Within GGA-PBEsol, LiCu3S in P4/nmm is found to have a mass density of 6.08 g/cc and a density of states at the Fermi level of 0.15 per eV per atom.
Within vdW-DF-cx, BaCdTeS in Cmc2_1 is found to have a mass density of 5.60 g/cc.
Within r2SCAN+rVV10, Ca6N3H2I in P-3m1 is found to have a mass density of 3.17 g/cc, an energy above the convex hull of competing phases of 17 meV per atom and an E_coh of 3.93 eV atom⁻¹.
SrCu2Ga2 in I4/mmm was studied in r²SCAN, where its mass density equals 6.20 g/cc, its E_coh equals 3.37 eV atom⁻¹ and its density of states at the Fermi level equals 0.504 per eV per atom.